Simulation summary

shorted capacitor of wurtzite AlN (0001) on Pt(111) and under Ti-ended TiN(111), 8 cation planes thick, fcc Pt and rock-salt TiN strained to fit the film, abrupt single-domain model, polarized away from the top interface, planes counted from the interface that the polarization points away from by r2SCAN+rVV10 (remark: not checked against measurements) -> cation–anion polar displacement along the film normal in cation plane 7 0.61 angstrom, cation–anion polar displacement along the film normal in cation plane 8 0.65 angstrom